DFT results

- Ti2CrMnO8 [Cm]: PBEsol net magnetic moment μ 0.42 μB per atom
- tetragonal Mg2Sc2Cu [I4/mmm]: PBEsol elastic tensor component C33 60.44 GPa, elastic tensor component C44 53.04 GPa, Poisson's ratio (Hill) 0.281, longitudinal sound speed in the polycrystalline material 5.378 km s⁻¹, S-wave velocity of the polycrystalline material 2.966 km s⁻¹, elastic Debye temperature θD 361.0 K
- tetragonal MgNi2Al(110) surface [P4/mmm], 4.1-Å-thick slab: PBEsol workfunction 4.14 eV
- zincblende GaP [F-43m], Bi_P, 12.5% Bi-doped: HSE06 theoretical largest gap near EF 1.134 eV, theoretical energy gap between occupied and unoccupied states 1.134 eV; vs lab value: undoped GaP (zincblende, F-43m): band gap = 2.2 eV (300 K)
- La6In2Al [P31m]: SOGGA DOS near EF (about ±0.4 eV) 1.268 states/eV per atom
- monoclinic Ga6PAs5(100) surface [C2], 11.9-Å-thick slab: r²SCAN VBM depth below vacuum 5.22 eV
- SrY2Ni4Ga2 [C2/m], (001) surface, 7.8 Å film: vdW-DF2 (remark: doubtful) DOS near EF (about ±0.2 eV) 0.651 states/eV per atom
- trigonal CaLaAl2Si2 [P-3m1], Hf_Ca, substituted fraction x = 1/4: PBEsol DOS near EF (about ±0.4 eV) 0.382 states/eV per atom
- orthorhombic MgCd2Se3(010) surface [Imm2], 19.2-Å-thick slab: PBEsol surface energy σ 0.35 J/m^2
- tetragonal VIr2(001) surface [I4_1/amd], 17.3-Å-thick slab: PBEsol net magnetic moment μ 0.05 μB per atom
- trigonal PdCo2NiGe2 [P3m1], Mn_Ni, substituted fraction x = 1/6: PBEsol cell parameter a 3.995 Å, c-axis length 5.282 Å, average nearest-neighbor distance at the 11-coordinate dopant site 2.598 Å, change in cell volume per atom 1.075 %
- tetragonal Zr5RhZn4 [P4/mmm], neutral B_i, 40-atom supercell, referenced to the pure elements: BEEF-vdW (remark: doubtful: it includes the strain energy of another functional's geometry) formation energy E_f 0.16 eV
- orthorhombic NiBi [Cmcm]: MS-PBEl DOS near EF (about ±0.2 eV) 0.613 states/eV per atom, average electron speed at the Fermi level 5.430 10⁵ m/s
- cubic UNi2Sn [Fm-3m]: LDA DOS near EF (about ±0.4 eV) 1.689 states/eV per atom
- tetragonal BaCo2P4 [I4/mmm], Fe_Co, substituted fraction x = 1/8: PBEsol ΔE_sub 0.11 eV
- monoclinic Li3AcAsP [C2/m]: r2SCAN+D3(BJ)-ATM hole effective mass mh* harmonically averaged over directions 0.394 mₑ, excess enthalpy over a mechanical mixture of P-3m1 Li3AcP2 and P-3m1 Li3AcAs2 2.148 meV per atom